| Crystal | Case | Functional | Remark | Result |
|---|---|---|---|---|
| otherwise H-terminated Si(001)-(2×1) with rebonded SB steps | reaction SiH3CH3(g) → SiH2CH3* + H* (dissociative adsorption) at the two atoms of the upper terrace's last dimer (bare Si and bare Si), in-plane supercell area 4.73 nm² | transition-state theory on RPBE//r2SCAN+rVV10 | r2SCAN+rVV10 missed its lab check on barriers | log10 of the reaction rate per free site in s⁻¹ from the gas at 1 Torr and 400 °C -0.9; log10 of the reaction rate per free site in s⁻¹ from the gas at 1 Torr and 600 °C -0.2; log10 of the reaction rate per free site in s⁻¹ from the gas at 1 Torr and 800 °C 0.2; log10 of the reaction rate per free site in s⁻¹ from the gas at 1 Torr and 1000 °C 0.5 |
| α-cristobalite SiO2(101) slab terminated by 4.9 single Si–OH groups per nm² of surface | etch step (*O)3SiF + CF4(g) → (*O)2SiF2 + *OCF3 (CF4 breaking the Si-O back bond), A_cell = 1.63 nm² | transition-state theory on RPBE//r2SCAN+rVV10 | r2SCAN+rVV10 missed its lab check on barriers | log10 of the reaction rate per free site in s⁻¹ from the gas phase at 1 Torr and 25 °C -64.0; log10 of the reaction rate per free site in s⁻¹ from the gas phase at 1 Torr and 250 °C -35.6; log10 of the reaction rate per free site in s⁻¹ from the gas phase at 1 Torr and 600 °C -20.3 |